{"compound": "Bi2AlNd", "space_group": "I4/mcm, tetragonal", "method": "r2SCAN+rVV10", "remark": "4f moments left out", "net moment [μB/atom]": 0.0}
{"compound": "OsFe5SrO11", "space_group": "P-3m1, trigonal", "method": "r2SCAN+U", "net moment [μB/atom]": 0.4}
{"compound": "Mn2MgSe3", "space_group": "P63/mcm, hexagonal", "method": "r2SCAN", "net moment [μB/atom]": 0.0}
{"compound": "Cr3ReO8", "space_group": "P-3m1", "method": "HSE06", "remark": "the magnetic order is undecided", "net moment [μB/atom]": 0.0}
{"compound": "CoSnNbO6", "space_group": "P-31m", "method": "r2SCAN+U+rVV10", "net moment [μB/atom]": 0.0}
{"compound": "Sn2Mn2O5", "space_group": "P-1, triclinic", "method": "r2SCAN+U+rVV10", "remark": "the magnetic order is undecided", "net moment [μB/atom]": 0.0}
{"compound": "Al2FeGe", "space_group": "P21/m, monoclinic", "method": "r2SCAN", "net moment [μB/atom]": 0.0}
{"compound": "Fe6NaP4", "space_group": "P-6m2, hexagonal", "method": "r2SCAN", "remark": "the magnetic order is undecided", "net moment [μB/atom]": 0.0}
{"compound": "MoO2F", "space_group": "P4/mmm, tetragonal", "method": "r2SCAN+rVV10", "net moment [μB/atom]": 0.0}
{"compound": "Zn3Fe3As4", "space_group": "Pmc21, orthorhombic", "method": "r2SCAN+rVV10", "net moment [μB/atom]": 0.0}
{"compound": "Mn3K2F9", "space_group": "Cmmm, orthorhombic", "method": "r2SCAN+U", "net moment [μB/atom]": 1.0}
{"compound": "MnTh2YC3", "space_group": "P4/mmm, tetragonal", "method": "r2SCAN", "remark": "the magnetic order is undecided", "net moment [μB/atom]": 0.0}